1. missing O atom with N added, near the boundary of amorphous HfO<sub>2</sub> on amorphous In<sub>2</sub>O<sub>3</sub>, 6.5 Å into the amorphous In2O3 from interface 1: HSE06 hybrid DFT (remark: one site in one model; the defect moves or rebonds away from this site; its depth differs with its charge) Hirshfeld spin on the main spin-bearing atom, N, q = +4 0.56 μB